Simulation summary

## intermetallic MnFePt6 (P4/mmm)
PBE results
formation energy from the elements: -0.3 eV atom⁻¹

## Sn4SSeTe2 (Pm), +1.6% biaxial strain in the (001) plane, other dimensions held
HSE06 results
theoretical energy gap: 1.0 eV